MACE-MPA-0 (machine-learned potential) predicts that rhombohedral LaCd2SbO6 (R-3) has a ΔEf of -1.97 eV atom⁻¹.
PBEsol gives monoclinic ZrHf5N6 (P2/m) a ΔEf of -1.98 eV atom⁻¹.
r2SCAN predicts that monoclinic Ge2Sb2S5 (Cm) has a ΔEf of -0.20 eV atom⁻¹.
PBE+D3(BJ) gives TaTiSe4 (P-6m2) a ΔEf of -0.91 eV atom⁻¹.
LDA gives trigonal NiCo2Fe (P3m1) (remark: doubtful: it includes the strain energy of another functional's geometry) a ΔEf of 0.07 eV atom⁻¹.
PW91 predicts that orthorhombic CuAg5Ge2 (Pmm2) has a ΔEf of 0.11 eV atom⁻¹.
PBE gives Ba2CaSn3O9 (Amm2) a ΔEf of -2.13 eV atom⁻¹.
r2SCAN predicts that orthorhombic HfMgO3 (Cmce) (remark: doubtful: it includes the strain energy of another functional's geometry) has a ΔEf of -3.45 eV atom⁻¹.